Computed values

Compound  Symmetry  System  Functional  Remark  Minimum nearest-neighbour distance [Å]
InSc2N3  C2/m, no. 12  -  LDA  -  2.163
Ga2In3P3As2  Cm, no. 8  -  PBE  -  2.404
IrCoGeSi  P21  -  PBEsol  -  2.360
AlScN2  Cm, no. 8  -  PBEsol  -  1.858
TaAsP  P2/m  -  PBE  -  2.280
HfTiO4  P2/c  -  PBEsol  -  1.914
LuTaO4  Pc  -  LDA  -  1.886
monoclinic NbAlO4  C2/m, no. 12  -  PBEsol  -  1.795
NiAl5  C2/m  -  PBE  -  2.624
YIn2GaN4  Cm  -  r2SCAN  -  1.939
HfTiS4  Pc  -  PBE  -  2.335
NbW2Si6  C2/m  -  PBE  -  2.639
SnGe2SeTe2  Cm, no. 8  -  PBEsol  -  2.649
ZnMg2O3  P2_1/m, no. 11  -  LDA  -  2.070
NbBiO4  P2/c, no. 13  -  PBE  -  1.889
KCl  -  (001) surface, thickness t = 12.5 Å  PBEsol  doubtful  3.092